r2SCAN+rVV10 predicts that orthorhombic K2PtS2 (Immm, orthorhombic) has a modulus of rigidity (G) of 23 GPa and an E-modulus of 60 GPa.
r2SCAN meta-GGA predicts that cubic PdSi64 (P-43m, cubic) has a modulus of rigidity (G) of 63 GPa and an E-modulus of 156 GPa.
r2SCAN+rVV10 predicts that CaMgTe2 (P-3m1) has a modulus of rigidity (G) of 28 GPa and an E-modulus of 69 GPa.
r2SCAN meta-GGA predicts that cubic CoMn3N4 (Pm-3m, cubic) has a modulus of rigidity (G) of 139 GPa and an E-modulus of 347 GPa.
DFT (PBEsol) gives rhombohedral Ca4HoAl15 (R-3m, rhombohedral) a modulus of rigidity (G) of 60 GPa and an E-modulus of 138 GPa.
r2SCAN+rVV10 gives tetragonal MgSi5P2 (P-4m2, tetragonal) a modulus of rigidity (G) of 49 GPa and an E-modulus of 123 GPa.
r2SCAN meta-GGA predicts that Cs3Sc(PO4)2 (P-3m1) has a modulus of rigidity (G) of 33 GPa and an E-modulus of 85 GPa.
r2SCAN meta-GGA predicts that LiBe2GaTe4 (I-42m) has a modulus of rigidity (G) of 26 GPa and an E-modulus of 65 GPa.